Simulation summary

Calculations on a 2D sheet of IIn2Sb in P6_3mc, hexagonal (layer count 1) with r2SCAN meta-GGA yield a calculated smallest direct gap of 1.175 eV.

With r2SCAN+D3(BJ), we obtain for AlGaIn2N4 in I-4, tetragonal a volume of 12.9 Å³/atom.